Computed values

formula & symmetry & system & functional & result \\
\hline
CaNi4Sn12 & Im-3 & - & r2SCAN meta-GGA & bulk modulus 76 GPa \\
Ca3Au2Si4 & C2/m & - & r2SCAN meta-GGA & colour CIELAB (L*) 71; colour CIELAB (a*) -1; colour CIELAB (b*) 2; colour CIELAB (C*) 2 \\
Zr$_{4}$SiTe$_{5}$ & C2/m & - & r2SCAN+rVV10 & elastic constant (C11) 125 GPa; elastic constant (C12) 21.7 GPa; elastic constant (C13) 21.1 GPa; elastic constant (C22) 115 GPa; elastic constant (C23) 42.4 GPa; elastic constant (C33) 104 GPa \\
Ni$_{2}$HfGa & Fm$\bar{3}$m & - & r2SCAN meta-GGA & plasma frequency 4.44 eV; rms Fermi velocity 3.87 ×10⁵ m/s; resistivity times mean free path 10.1 ×10⁻¹⁶ Ω m² \\
CaU$_{2}$O$_{7}$ & R$\bar{3}$m & - & HSE06 hybrid DFT & calculated least direct gap 3.62 eV; calculated band gap with spin-orbit coupling 3.10 eV; calculated least direct gap with spin-orbit coupling 3.41 eV \\
YbNi4Ga & Cmmm & - & r2SCAN meta-GGA & electrons per atom (filled shells, Yb 5d) 2.2; band centre from the Fermi level (filled shells, Yb 5d) -3.31 eV; electrons per atom (filled shells, Yb 4f) 13.5; band centre from the Fermi level (filled shells, Yb 4f) -0.93 eV; electrons per atom (filled shells, Ni 3d) 8.9; band centre from the Fermi level (filled shells, Ni 3d) -1.80 eV \\
CaAg$_{2}$GeSe$_{4}$ & Pmn2$_{1}$ & - & r2SCAN+rVV10 & energy above hull 79 meV/atom; cohesive energy 3.61 eV/atom; density 4.97 g/cm³ \\
graţianite (Bi$_{2}$MnS$_{4}$) & - & - & r2SCAN meta-GGA & energy above hull 4 meV/atom; cohesive energy 3.42 eV/atom; density 5.94 g/cm³; formation energy with spin-orbit coupling -0.532 eV/atom \\
CaMgAuAl & C2/m & - & r2SCAN meta-GGA & field gradient Vzz (Ca) 2.70 ×10²¹ V/m²; field gradient's asymmetry (Ca) 0.71; quadrupole coupling size (Ca) 2.67 MHz; highest NQR line (Ca) 0.541 MHz; field gradient Vzz (Mg) 1.42 ×10²¹ V/m²; field gradient's asymmetry (Mg) 0.68 \\
Hf$_{6}$RuBi$_{2}$ & P$\bar{6}$2m & - & r2SCAN meta-GGA & states at the Fermi level per eV per atom of its element (Hf 5d) 0.71; states at the Fermi level per eV per atom of its element (Ru 4d) 0.60; states at the Fermi level per eV per atom of its element (Bi 6s) 0.006; states at the Fermi level per eV per atom of its element (Bi 6p) 0.048 \\
Mg3Pd2Zn7 & R-3m & - & r2SCAN meta-GGA & mean Bader basin volume (Mg) 7.0 Å³; mean Bader basin volume (Pd) 21.2 Å³; mean Bader basin volume (Zn) 18.4 Å³ \\
Zr$_{5}$Sb$_{3}$Se & P6$_{3}$/mcm & antimony-121 Mössbauer spectra & r2SCAN meta-GGA & isomer shift against InSb (Sb) 1.90 mm/s; quadrupole coupling (Sb) -5.47 mm/s; field gradient Vzz (Sb) 12.5 ×10²¹ V/m²; field gradient's asymmetry (Sb) 0.19 \\